* SiO₂(101) (α-cristobalite, 4.9 single silanols/nm²), reaction O-SiHCl2* + H2O2 → O-SiHCl(OOH)* + HCl (co-reactant's ligand exchange; following O-H* + SiHCl3 → O-SiHCl2* + HCl; the grafted Si is bonded to one O of the surface), simulation box cross-sectional area: 1.63 nm2: HSE06-D3(BJ)//r²SCAN+rVV10 lowest unoccupied level of the slab (after the step, with any gaseous product gone, relative to vacuum) -1.36 eV